Calculated properties

formula, space group, system, functional, ⟨dNN⟩ [Å], film thickness measured between the outermost atomic centers [Å], shortest interatomic distance [Å]
Fe3Ga2 (10-11) surface, #166, 13.5 Å film, DFT (PBEsol), 2.428, 12.63, 2.392